DFT results

We ran LDA on r²SCAN geometries on the twin lamella with a thickness of 3d (d = interplanar spacing) on (111) in cubic aluminium antimonide (F-43m) (both faces together) (remark: not checked against measurements) and found that its fault energy is 19.4 mJ/m². When the I2 stacking fault on (0001) in Si (P63/mmc) is calculated with LDA on r²SCAN geometries, the fault energy is -63.6 mJ/m². We ran r2SCAN on the antiphase boundary on (110) in NiAl (Pm-3m) (with a shift of 1/2[1-11], after sliding sideways from the ideal structure, under 3% compressive strain along the plane's normal, counting the work against that constant stress) (remark: this method missed its lab check) and found that its fault energy is 640 mJ/m². We ran PBEsol on r²SCAN geometries on the four-layer ABAB-stacked (hexagonal) inclusion on (111) in cubic cadmium(II) sulfide (F-43m) (both faces together) (remark: not checked against measurements) and found that its fault energy is -13.7 mJ/m².